Y3Ge4(001)/SrMg2As2(0001) junction; r²SCAN+rVV10; smallest cross-interface atomic separation: 2.64 Å; interface dipole: -0.0834 eV
R-3 NiTiO3(0001) on P41212 SiO2(101); r²SCAN+rVV10; smallest cross-interface atomic separation: 1.62 Å; interface dipole: -2.89 eV
Ta2B(001)/LaCuOS(001) junction; r²SCAN+rVV10; smallest cross-interface atomic separation: 2.65 Å; interface dipole: 1.55 eV
LaBi(100)/CdZnTe2(100) [zincblende (110)] junction; r²SCAN+rVV10; smallest cross-interface atomic separation: 3.00 Å; interface dipole: -0.734 eV
HfSi2(021)/PbS(111) junction, lattice match 2; r²SCAN+rVV10; smallest cross-interface atomic separation: 2.93 Å; interface dipole: 0.913 eV
TiN(100)/Cs2HgO2(001) junction; r²SCAN+rVV10; smallest cross-interface atomic separation: 1.69 Å; interface dipole: 0.0601 eV
δ-NbN(100)/Bi2Se3O10(110) junction; r²SCAN+rVV10; smallest cross-interface atomic separation: 2.00 Å; interface dipole: -0.215 eV
Ti2AlC(0001)/hexagonal GaN(10-10) junction; r²SCAN+rVV10; smallest cross-interface atomic separation: 2.02 Å; interface dipole: 0.684 eV
V2AlC(0001)/WSe2(0001) junction; r²SCAN+rVV10; smallest cross-interface atomic separation: 2.43 Å; interface dipole: 0.733 eV
Fm-3m Al(111) on R-3m B(10-11), fit 2; r²SCAN+rVV10; smallest cross-interface atomic separation: 2.13 Å; interface dipole: -0.586 eV
Ra(110)/Si2N2O(110) junction; r²SCAN+rVV10; smallest cross-interface atomic separation: 2.70 Å; interface dipole: -1.93 eV
NbAs2(001)/Ga2AsP(100) [zincblende (110)] junction; r²SCAN+rVV10; smallest cross-interface atomic separation: 2.43 Å; interface dipole: -0.944 eV
Ta3B2(100)/TiO2(110) [P42/mnm] junction; r²SCAN+rVV10; smallest cross-interface atomic separation: 1.46 Å; interface dipole: -0.980 eV
AuSn4(010)/BaSe(100) junction; r²SCAN+rVV10; smallest cross-interface atomic separation: 2.66 Å; interface dipole: 0.755 eV
Pnma Ni2Si(100) on P-4m2 AlGaAs2(001) [zincblende (100)]; r²SCAN+rVV10; smallest cross-interface atomic separation: 2.25 Å; interface dipole: -0.0441 eV
P63/mmc Be(10-11) on P-4m2 InGaP2(100) [zincblende (110)], fit 3; r²SCAN+rVV10; smallest cross-interface atomic separation: 2.17 Å; interface dipole: 0.698 eV
Co2MnSi(110)/Ba2ZnO3(001) junction; r²SCAN+rVV10; smallest cross-interface atomic separation: 1.74 Å; interface dipole: 2.68 eV
WC(10-10)/TeO2(100) junction, lattice match 3; r²SCAN+rVV10; smallest cross-interface atomic separation: 2.94 Å; interface dipole: 0.177 eV
MnGa(101)/La4Ti3O12(01-12) junction; r²SCAN+rVV10; smallest cross-interface atomic separation: 1.94 Å
CuAl(001)/SnO(001) junction; r²SCAN+rVV10; smallest cross-interface atomic separation: 2.49 Å; interface dipole: 0.612 eV
LaBi(100)/MgF2(100) junction; r²SCAN+rVV10; smallest cross-interface atomic separation: 2.47 Å; interface dipole: -0.369 eV
Fm-3m YSe(100) on R-3m RbTmO2(0001); r²SCAN+rVV10; smallest cross-interface atomic separation: 3.74 Å; interface dipole: 1.27 eV
Nb(110)/InGaAs2(112) [zincblende (110)] junction; r²SCAN+rVV10; smallest cross-interface atomic separation: 2.58 Å; interface dipole: 0.255 eV
YB6(110)/La2O2S(01-11) junction; r²SCAN+rVV10; smallest cross-interface atomic separation: 1.44 Å; interface dipole: 2.64 eV